Simulation summary

r²SCAN gives PbSn2SiO8 (#35) a formation energy of -1.79 eV/atom.